r²SCAN+rVV10 gives the band of the O-H stretch of hydrogen-bonded OH bonded to two Al (the lower in wavenumber of 2 such; one mode per cell) at the reacting site after the step O-H* + MoOCl4 → O-MoOCl3* + HCl on hydroxyl-covered (0001) face of alpha-Al2O3 with 15.3 bridged OH groups/nm² (supercell cross-section 1.4 nm²) (remark: such values missed their lab check in r2SCAN+rVV10; the product may have lower forms; rough for a hydrogen-bonded group) a band position with Morse anharmonic correction of 3370 1/cm.